With WC, we obtain for TiCrN2 (#123) (remark: doubtful: it includes the strain energy of another functional's geometry) a mixing enthalpy with respect to Fm-3m TiN and Fm-3m CrN of -51.92 meV/atom. With DFT-r2SCAN, we obtain for TiCr3N4 (#221) (remark: not the ground state; doubtful: the cell and its end members may not have kept one structure) a mixing enthalpy with respect to Fm-3m TiN and Fm-3m CrN of -39.86 meV/atom. Calculations on Ti3CrN4 (#221) with MACE-MPA-0 (machine-learned potential) (remark: doubtful: the cell and its end members may not have kept one structure) yield a mixing enthalpy with respect to Fm-3m TiN and Fm-3m CrN of -3.784 meV/atom.